DFT results

[DFT (r2SCAN)] Sr2Cu3ZnSn4 (space group C222), In substituting for Sn (site 1 of 3), 1 in 12: substitution energy = 0.0 eV
[HSEsol] tetragonal Ga2PdRhLa (space group I-4m2, No. 119): mean density of states in a window of roughly ±0.4 eV centred on EF = 0.446 states/eV per atom
[LC-ωPBE] triclinic bismuth niobate, Nb-site Gd (GdNb) (site 2 of 2), sublattice concentration 1/4: computed energy gap between occupied and unoccupied states = 7.888 eV, total spin magnetic moment of the cell = 7 μ_B, maximum local spin moment = 6.816 μ_B
[DFT (r2SCAN)] tetragonal indium monotelluride (space group I4/mcm, No. 140), In-site Gd (GdIn) (4-fold site), sublattice concentration 1/16: total spin magnetic moment of the cell = 7 μ_B, maximum local spin moment = 7.089 μ_B
[DFT (PBEsol)] YTiNbIr2 (space group I-4m2), (100) surface, 8.6 Å film: WF = 4.1 eV
[r2SCAN+SOC] tetragonal Pt3ScLa2Si4 (space group P-4m2, No. 115), neutral Pt interstitial (Pt(i)), vs. pure elements, 30 atoms/cell (remark: doubtful: it includes the strain energy of another functional's geometry): defect formation energy = 0.9 eV
[DFT (r2SCAN)] tetragonal Ni3Ti5 (space group P4/mmm, No. 123), (110) face, 10.5 Å slab: WF = 3.9 eV
[TASK] CsPo (space group P63/mmc), (11-20) surface, 12.4 Å film (remark: doubtful): WF = 2.7 eV
[MS-B86bl] rhombohedral Mo2WV2 (space group R-3m, No. 166), (0001) face, 13.3 Å slab: mean density of states in a window of roughly ±0.2 eV centred on EF = 0.712 states/eV per atom
[optB86b-vdW] Sn3Ge5 (space group Pmm2): mean density of states in a window of roughly ±0.4 eV centred on EF = 0.097 states/eV per atom
[DFT (PBEsol)] Ag4Al5 (space group I4/mmm), (100) surface, 8.6 Å film (remark: doubtful): mean density of states in a window of roughly ±0.2 eV centred on EF = 0.339 states/eV per atom
[DFT (r2SCAN)] tetragonal Ni2PtFe2Mn (space group P4mm, No. 99), (110) face, 5.6 Å slab (remark: not the ground state): mean density of states in a window of roughly ±0.2 eV centred on EF = 0.692 states/eV per atom, maximum local spin moment = 4.165 μ_B
[DFT-LDA] monoclinic Sc3As2S (space group C2/m, No. 12): volume = 18 Å³/atom
[hybrid DFT (HSE06)] monoclinic PdTeO3 (space group P21/m, No. 11) (remark: doubtful: it includes the strain energy of another functional's geometry): formation energy per atom = -0.8 eV/atom
[WC] rhombohedral OsTl2PbO6 (space group R-3, No. 148), Tl-site Zr (ZrTl), sublattice concentration 1/6 (remark: doubtful: the moment doesn't fit the electron count, so bands are partly filled on this k-mesh): total spin magnetic moment of the cell = 0.705 μ_B, maximum local spin moment = 0.327 μ_B
[PBEsol+DMFT] orthorhombic Pt3Co (space group Pmmm, No. 47), (110) face, 4.4 Å slab: largest long-lived d-shell local moment in the paramagnetic state = 1.804 μ_B, max. instantaneous d moment = 2.002 μ_B
[r2SCAN+D3(BJ)-ATM] AgH3NBr (space group P21/m), (010) surface, 11.8 Å film: CBM depth below vacuum = 2.6 eV
[PET-OMat-S (machine-learned potential)] cubic NiFe15 (space group Pm-3m, No. 221), neutral Fe monovacancy (VFe) (site 1 of 4), supercell of 32 atoms, under nickel-rich conditions: defect formation energy = 2.0 eV
[DFT (PBEsol)] RhPt2Zn4 (space group I4/mmm), neutral Zn vacancy, 28-atom cell, from the pure elements: defect formation energy = 2.0 eV
[hybrid DFT (HSE06)] CoBa2N2, (001) surface slab, ~13 Å thick, indexed on the ordered crystal's axes (remark: doubtful): CBM depth below vacuum = 0.9 eV
[hybrid DFT (HSE06)] tetragonal IrBa3O7 (space group P4/mbm, No. 127): net spin moment = 0.1 Bohr magnetons per atom
[HISS] CuIn (space group I4/m), (100) surface, 9.4 Å film: mean density of states in a window of roughly ±0.2 eV centred on EF = 0.391 states/eV per atom
[hybrid DFT (HSE06)] orthorhombic Zr4CO (space group Pnc2, No. 30), neutral Zr monovacancy (VZr) (next to 1 C and 2 O), supercell size: 24 atoms: mean density of states in a window of roughly ±0.4 eV centred on EF = 0.501 states/eV per atom
[DFT (r2SCAN)] rhombohedral InPd3Ba2 (space group R-3m, No. 166), neutral In monovacancy (VIn), supercell size: 24 atoms: average outward displacement of the defect's nearest neighbors = 0.019 Å, largest host-atom relaxation distance = 0.156 Å